Q: What does r²SCAN+rVV10 give for Sc5SbTe4 (I4/m, No. 87)?
A: The imaginary part of the interband dielectric function at 3 eV is 7.6 and the imaginary part of the interband dielectric function at 5 eV is 8.7.

Q: What does DFT-r2SCAN give for Co3Ge (Pm-3m, No. 221)?
A: The intensity reflection coefficient at 450 nm is 57 %, the intensity reflection coefficient at 550 nm is 52 %, the intensity reflection coefficient at 633 nm is 58 % and the intensity reflection coefficient at 650 nm is 59 %.

Q: What does DFT-r2SCAN give for Ba2Cu2US5 (C2/m, No. 12)?
A: The bulk-to-shear modulus ratio is 1.79, the longitudinal speed of sound is 4.13 km s⁻¹, the speed of sound (transverse waves) is 2.34 km s⁻¹, the mean sound speed is 2.60 km s⁻¹, the Debye temperature is 270 K and the minimum lattice thermal conductivity κ_min is 0.60 W m-1 K-1.

Task: estimate the DFT-r2SCAN result for MgPd5As (P4/mmm, No. 123).
Answer: palladium 4d density of states at the Fermi energy per eV per palladium atom 0.16, arsenic 4s density of states at the Fermi energy per eV per arsenic atom 0.052 and arsenic 4p density of states at the Fermi energy per eV per arsenic atom 0.35

Task: estimate the DFT-r2SCAN result for AuZnAl4 (P4/mmm).
Answer: Drude plasma energy ħΩ_p 5.81 eV, root-mean-square Fermi velocity 10.3 ×10⁵ m/s, ρ_0λ product 16.1 ×10⁻¹⁶ Ω m², smallest intraband plasma frequency 5.03 eV, maximum plasma energy ħω_p 6.16 eV and ρλ product along the best axis 14.1 ×10⁻¹⁶ Ω m²

Task: estimate the r²SCAN+rVV10 result for K3LaP2S8 (P21/c, No. 14).
Answer: mean atoms-in-molecules (AIM) charge on K 0.85 e, mean atoms-in-molecules (AIM) charge on La 1.93 e, mean atoms-in-molecules (AIM) charge on P 1.65 e and mean atoms-in-molecules (AIM) charge on S -0.97 e

Task: estimate the DFT-r2SCAN result for V4GeC2P (P-6m2, No. 187).
Answer: density of states at the Fermi energy 0.67 per eV per atom

Task: estimate the r²SCAN shifted to the HSE06 gap result for NaLa3SiS7 (P63).
Answer: ordinary-ray index of refraction at a wavelength of 589 nm 2.55 and refractive index n in the crystallographic c direction at λ = 589 nm 2.56

Q: What does DFT-r2SCAN give for Mg2NbPd3 (P4/mmm, No. 123)?
A: The niobium 4d occupation number per atom is 4.2, the mean energy of the filled niobium 4d states measured from the Fermi level is -2.21 eV, the palladium 4d occupation number per atom is 9.5 and the mean energy of the filled palladium 4d states measured from the Fermi level is -3.51 eV.

Q: What does DFT-r2SCAN give for Ba2Au4Ga3Sb (P-4m2, No. 115)?
A: The first-neighbor distance r(Au–Ga) is 2.59 Å, the first-neighbor distance r(Au–Sb) is 2.82 Å and the first-neighbor distance r(Ba–Au) is 3.51 Å.

Q: What does DFT-HSE06 give for BaAgSb (P-6m2, No. 187)?
A: The calculated bandgap energy is 0.52 eV.

Task: estimate the r²SCAN+rVV10 result for Y6Bi2SbTe3 (C2/m, No. 12).
Answer: CIELAB lightness 63, a* -2, color parameter b* -4 and colour coordinate C* (CIELAB) 5

Task: estimate the r²SCAN+U result for CsIn2PuBr6 (P1).
Answer: site-resolved magnetic moment (Pu) 4.81 Bohr magnetons

Q: What does DFT-r2SCAN give for MgCo8 (I4/mmm, No. 139)?
A: The imaginary part of the interband dielectric function at 3 eV is 14 and the imaginary part of the interband dielectric function at 5 eV is 4.9.

Task: estimate the DFT-r2SCAN result for the Mössbauer signal from 193Ir nuclei in Ca5Ir (Pnma, No. 62).
Answer: Ir Mössbauer isomer shift with respect to iridium metal 2.24 mm/s

Task: estimate the DFT-r2SCAN result for CmPt2Sn (P63/mmc).
Answer: density of states at the Fermi energy 0.45 per eV per atom